Simulation summary

When GaN (gallium(III) nitride) (space group #194) is calculated with r²SCAN+D3(BJ), the relative energy vs. the wurtzite polymorph is 529.8 meV/atom.